{"compound": "Al₄NiCoRu₂", "space_group": "R3̄m", "method": "PBE", "remark": "doubtful: it includes the strain energy of another functional's geometry", "formation enthalpy [eV/atom]": -0.66}